At the r2SCAN+rVV10 level, Ag2RaSnTe4 in Ama2 shows a net magnetization of 0.00 Bohr magnetons per atom.